First-principles data

formula; symmetry; system; method; remark; result; measured
trigonal Zn2HgCdTe4; P3m1, no. 156; -; PBEsol; -; "calculated density 6.405 g cm⁻³; average distance from each atom to its closest neighbor 2.692 Å; lattice parameter a 4.418 Å; length of lattice vector c 14.63 Å; mean distance d_avg of the 4 nearest atoms from the Te site 2.721 Å"; -
spinel CdGa2O4; Fd-3m; -0.5% biaxial strain in the (001) plane; PBEsol; -; "calculated density 6.535 g cm⁻³; average distance from each atom to its closest neighbor 2.028 Å; minimum first-shell coordination distance d_min of Ga 2.010 Å; longest Ga bond length in the first coordination shell 2.022 Å; strain component in the direction normal to (001) 0.823 %"; unstrained CdGa2O4 (spinel, Fd-3m): density 6.62 g/cm³ (X-ray density)
tetragonal GaInCu2Te4; I-4, no. 82; -; r2SCAN; -; "calculated density 5.921 g cm⁻³; average distance from each atom to its closest neighbor 2.615 Å; lattice parameter a 6.130 Å; length of lattice vector c 12.27 Å; mean distance d_avg of the 4 nearest atoms from the Te site 2.659 Å"; -
rhombohedral NiPd3Te4; R3m, no. 160; -; rev-vdW-DF2; -; "calculated density 8.350 g cm⁻³; average distance from each atom to its closest neighbor 2.591 Å; lattice parameter a 3.961 Å; length of lattice vector c 39.01 Å; mean distance d_avg of the 6 nearest atoms from the Pd site 2.645 Å"; -
cubic Fe2Th; Fd-3m, no. 227; -; PBEsol; -; "calculated density 12.02 g cm⁻³; average distance from each atom to its closest neighbor 2.708 Å; lattice parameter a 7.243 Å; mean distance d_avg of the 6 nearest atoms from the Fe site 2.561 Å"; -
trigonal Ga3AsSb2; P3m1, no. 156; -; PBEsol; doubtful; calculated density 5.487 g cm⁻³; -
trigonal AlGaN2; P3m1, no. 156; -; PBEsol; -; "calculated density 4.740 g cm⁻³; average distance from each atom to its closest neighbor 1.911 Å; lattice parameter a 3.147 Å; length of lattice vector c 10.18 Å; mean distance d_avg of the 4 nearest atoms from the Ga site 1.938 Å"; -
AuIn; P4/mmm; started as Cmmm; PBE; -; "calculated density 12.13 g cm⁻³; average distance from each atom to its closest neighbor 3.009 Å; lattice parameter a 3.767 Å; length of lattice vector c 3.009 Å; shortest interatomic distance involving Au 3.009 Å"; -
trigonal Re4STe7; P3m1, no. 156; -; rev-vdW-DF2; -; "calculated density 9.411 g cm⁻³; average distance from each atom to its closest neighbor 2.658 Å; lattice parameter a 3.586 Å; length of lattice vector c 26.47 Å; mean distance d_avg of the 6 nearest atoms from the Re site 2.670 Å"; -
rhombohedral Bi2Nb2BaO11; R-3m, no. 166; -; PBE; -; "calculated density 5.278 g cm⁻³; average distance from each atom to its closest neighbor 2.036 Å; lattice parameter a 5.897 Å; length of lattice vector c 28.74 Å; mean distance d_avg of the 4 nearest atoms from the Bi site 2.007 Å"; -
D022-Ga3Ti; I4/mmm, no. 139; -; PBE; -; "calculated density 6.697 g cm⁻³; average distance from each atom to its closest neighbor 2.688 Å; lattice parameter a 3.802 Å; length of lattice vector c 8.818 Å; mean distance d_avg of the 12 nearest atoms from the Ti site 2.837 Å"; a = 3.789, c = 8.734 Å (D022)
rhombohedral AgAsS2; R-3m, no. 166; -; PBE; -; "calculated density 5.332 g cm⁻³; average distance from each atom to its closest neighbor 2.647 Å; lattice parameter a 3.743 Å; length of lattice vector c 19.01 Å; mean distance d_avg of the 6 nearest atoms from the As site 2.613 Å"; AgAsS2 (smithite, C2/c): density 4.9 g/cm³
tetragonal Sn2Sc2Ca; P4mm, no. 99; -; PBEsol; -; "calculated density 3.597 g cm⁻³; average distance from each atom to its closest neighbor 2.875 Å; lattice parameter a 4.941 Å; length of lattice vector c 6.948 Å; mean first-shell distance ⟨R⟩ for the Sn site 2.893 Å"; -
zinc-blende SiGe; -; -; r2SCAN; -; "calculated density 3.927 g cm⁻³; average distance from each atom to its closest neighbor 2.400 Å; lattice parameter a 5.543 Å; shortest interatomic distance involving Si 2.400 Å"; -
tetragonal GeZrO3; P4mm, no. 99; -; r2SCAN; -; "calculated density 5.012 g cm⁻³; average distance from each atom to its closest neighbor 2.048 Å; lattice parameter a 4.009 Å; length of lattice vector c 4.366 Å; mean distance d_avg of the 4 nearest atoms from the Ge site 2.282 Å"; -
cubic In6IrSi2O8; Fm-3m, no. 225; -1.2% isotropic strain within the (001) plane; PBE; -; "calculated density 6.836 g cm⁻³; average distance from each atom to its closest neighbor 1.986 Å; minimum first-shell coordination distance d_min of In 2.392 Å; longest In bond length in the first coordination shell 2.548 Å; strain component in the direction normal to (001) 1.569 %"; -